DFT results

compound & symmetry & case & functional & remark & result \\
\hline
MgSiAs$_2$ & #166 & +3% biaxial strain in (0001), no Poisson relaxation & DFT (PBEsol) & - & lowest optical phonon at the zone centre (negative if imaginary) 106.6 cm⁻¹ \\
VSeTe & - & two-dimensional (2D) nanosheet, -0.5% in-plane biaxial strain & AM05 & - & ionization energy 5.1 eV \\
PdNi$_6$In$_5$ & #44 & +1% (001) biaxial strain & PW91 & - & calculated band gap 0.0 eV \\
MoRu & #221 & - & PET-OMat-S (machine-learned potential) & - & energy relative to the P-3m1 structure 207.5 meV/atom \\
ordered CdS$_{0.25}$Se$_{0.25}$Te$_{0.5}$ & #156 & - & MACE-MPA-0 (machine-learned potential) & without LO-TO splitting & highest zone-center phonon frequency 241 cm-1 \\
β-cristobalite SiO$_2$ & #227 & [111] axis strained uniaxially by +1.2% & DFT-LDA & - & lowest optical phonon at the zone centre (negative if imaginary) -92.24 cm⁻¹ \\
Bi$_2$RuFeO$_6$ & #146 & [0001] axis strained uniaxially by +1.5% & DFT (PBE) & - & net magnetic moment 0.4 μB/atom \\
BaPbTi$_2$O$_6$ & #123 & - & DFT (PBEsol) & - & formation energy -2.8 eV/atom \\
ordered Cd$_{0.5}$Zn$_{0.5}$SnO$_2$ & #99 & 2 GPa & r2SCAN+rVV10 & - & lattice constant a 3.882 Å; lattice constant c 7.612 Å; density 6.938 g/cm³; mean distance to the nearest neighbour 2.124 Å; mean distance from the Cd site to its 4 nearest neighbours 2.208 Å \\
RbCdScN$_2$ & #115 & lattice fixed to that of RbMgScN$_2$ & r2SCAN meta-GGA & - & mean electron effective mass 0.28 m_e \\
Ca$_2$ScVO$_6$ & #87 & - & DFT (PBEsol) & - & volume 11 Å³/atom \\
YScBN$_3$ & #44 & - & DFT (PBE) & doubtful: it includes the strain energy of another functional's geometry & formation energy -0.8 eV/atom \\